{"formula": "monoclinic ordered Cd0.25Zn0.75O", "sg": "Pm", "case": "+3% biaxial strain in the (001) plane", "xc": "PBE", "remark": "doubtful: the gap is so narrow that the bands may be inverted", "effective mass of electrons [m0]": 0.07}
{"formula": "alpha-bismuth trifluoride", "xc": "PBE", "effective mass of electrons [m0]": 0.55}
{"formula": "orthorhombic HfPN3", "sg": "Amm2", "xc": "GLLB-SC", "effective mass of electrons [m0]": 0.54}
{"formula": "monoclinic YSc2AlN4", "sg": "Pm", "case": "on the lattice of YGa2AlN4", "xc": "LAK", "effective mass of electrons [m0]": 0.95}
{"formula": "trigonal ordered ZnS0.5Se0.5", "sg": "P3m1", "xc": "PBEsol", "effective mass of electrons [m0]": 0.13}
{"formula": "Sn3S4Se2", "case": "freestanding sheet", "xc": "PBE+D3", "remark": "doubtful", "effective mass of electrons [m0]": 0.34}
{"formula": "rhombohedral ordered Ge0.2Si0.8", "sg": "R3m", "xc": "SCAN", "effective mass of electrons [m0]": 0.27}
{"formula": "hexagonal AlBNAs", "sg": "P-6m2", "xc": "PBE+D3(BJ)", "effective mass of electrons [m0]": 0.15}
{"formula": "MgSO4", "sg": "Cmcm", "xc": "LAK", "effective mass of electrons [m0]": 0.48}
{"formula": "rhombohedral potassium hexafluoroarsenate", "sg": "R-3", "xc": "PBEsol", "effective mass of electrons [m0]": 0.92}
{"formula": "tetragonal Sc5In2N7", "sg": "I4/mmm", "case": "+1% biaxial strain in the (110) plane", "xc": "r2SCAN", "effective mass of electrons [m0]": 0.29}
{"formula": "GeSi3O8", "sg": "Immm", "case": "-1.5% biaxial strain in the (010) plane", "xc": "PBEsol", "effective mass of electrons [m0]": 0.45}
{"formula": "monoclinic MgZn5O6", "sg": "Cm", "case": "+2.4% uniaxial strain along [100], other dimensions held", "xc": "PBE+D3", "effective mass of electrons [m0]": 0.19}
{"formula": "Be2PI", "sg": "P3m1", "xc": "PBE+D3(BJ)", "effective mass of electrons [m0]": 0.48}
{"formula": "h-boron nitride", "xc": "BLYP", "effective mass of electrons [m0]": 0.53}
{"formula": "WMoS4", "sg": "Pm", "case": "+0.75% biaxial strain in the (001) plane", "xc": "r2SCAN", "remark": "doubtful", "effective mass of electrons [m0]": 0.68}